Calculated properties

| Formula | Symmetry | Case | Method | Remark | Result |
|---|---|---|---|---|---|
| one Cl atom on free-standing monolayer H-phase WS2 with the closest cross-face pair of S vacancies | - | saddle-point configuration for penetration | r2SCAN+rVV10 | bonds of the sheet break open | net spin moment 1 μB; size of the largest atomic moment that opposes the main one (in its PAW sphere) 0.47 μB; size of the largest atomic moment (in its PAW sphere) 0.60 μB |
| pristine β-Si3N4(0001) | - | surface Si atom (bonded to 3 N, and to N of the adsorbate; 0.2 Å below the adsorbate-free surface's top heavy atom; Si-N 1.73 to 1.76 Å, Si-adsorbate N 1.74 Å) beside intact adsorbed SiH2(NHtBu)2, adsorption density 0.67 nm⁻² | PBEsol ΔSCF on r2SCAN+rVV10 geometries | its lab check passed, but had no case like this; the surface is metastable, as it has a lower form; partly dissociated, with a bond stretched by over 18%; at best metastable, as a reacted form is lower | core-level Si 2p3/2 binding energy (from the vacuum level of the adsorbate-free surface, calibrated to one measured line) 107.22 eV; core-level Si 2p3/2 binding-energy shift (relative to the substrate's own line) 0.50 eV |
| amorphous In-Zn-O with In:Zn = 2:1 | - | O atom (bonded to 3 In and 1 Zn; 3.97 Å from the defect) at interstitial H (charge -1; as a hydroxyl; nearest metals In at 2.4 Å, In at 2.5 Å, Zn at 2.6 Å, In at 2.7 Å and In at 2.8 Å) | r²SCAN | not checked against measurements; a learned potential made the glass; it may ionize in a larger cell; metals trap two of the electrons, and in HSE06 such forms are almost never as stable as charge +1; includes a lasting rearrangement of the glass; without the cell's charged background, about 0.2 eV higher per unit of positive charge; with the core hole its sign may differ | initial-state O 1s binding-energy shift (relative to its element's mean in the defect-free film) 0.08 eV; initial-state O 1s binding-energy shift (relative to the same atom without the defect) -0.18 eV |
| Al-doped α-Ga2O3 (R-3c) with 3.12% of the Ga sites substituted (1.3×10²¹ cm⁻³) | - | neutral dopants on a regular lattice, r2SCAN cell of the dopant-free crystal, SOC off | r²SCAN | not checked against measurements | shift of the valence band edge on doping (aligned at the host's cores) 0.008 eV; spectral weight kept by the valence band edge 99 %; share of the valence band edge on Al 0.1 %; shift of the conduction band edge on doping (aligned at the host's cores) 0.039 eV; spectral weight kept by the conduction band edge 100 %; share of the conduction band edge on Al 0.7 % |
| amorphous InGaZnO_x (In/Ga/Zn molar ratio 4/1/1) | - | In atom (with a share of the trapped electrons; neighbours O at 2.09, 2.10, 2.21 and 2.29 Å; nearest metal In at 2.97 Å; 1.62 Å from the defect) at an O vacancy (charge 0; the missing O was bonded to 4 In; nearest metals In at 1.6 Å, In at 1.9 Å, In at 2.0 Å, In at 2.7 Å and In at 3.6 Å) | HSE06 on r2SCAN geometries | such values missed their lab check, which had only other elements; a learned potential made the glass | quadrupole coupling C_Q of ¹¹⁵In -201 MHz; field-gradient asymmetry η 0.71 |
| the aqueous cleavage of the Si-O bond of Si-OH at a bridgehead of the cage Si(OSiH2O)3SiH (a cluster model of SiO2) by H3PO4 | - | 3 further explicit waters, etchant at 1 mol/L, associative path | r2SCAN-D4/SMD//B3LYP-D4 | this method missed its lab check; in ωB97M-V/SMD it lies below a neighboring minimum, so is no barrier from that side | Gibbs energy of the second transition state relative to the separated reactants (H transfer, 25 °C) 51.6 kJ/mol |
| hydroxylated m-ZrO2(-111) at a bridging OH coverage of 4.5 nm⁻² | - | C atom (bonded to 3 H and C) of intact adsorbed Si(nPr)(OMe)3, adsorption density 0.75 nm⁻² | r2SCAN on r2SCAN+rVV10 geometries | a bond of the surface opens | Bader charge of C (ground state) 0.02 e; Bader charge of C (with the core hole, counting its charge) -1.09 e; adsorbate's gain of Bader electrons with the core hole (which overstates the charge transfer) 0.10 |
| rutile SnO2 | P42/mnm | Ni on Sn's site, net spin 0 μB at charge 0 and 1 μB at charge -1, in a metastable form at charge -1 | HSE06 + one-dimensional multiphonon theory | from an extrapolated curve; depends on where the coupling is taken; such values missed their lab check badly, and real capture can be far faster | direct multiphonon capture cross-section at 300 K (electron capture at charge 0) 2e-17 cm²; direct multiphonon capture cross-section at 150 K (electron capture at charge 0) 1.8e-17 cm²; direct multiphonon capture cross-section at 450 K (electron capture at charge 0) 2.6e-17 cm²; direct multiphonon capture coefficient at 300 K (electron capture at charge 0) 5e-10 cm³/s; activation energy of the capture cross-section near 300 K (electron capture at charge 0) 0.01 eV |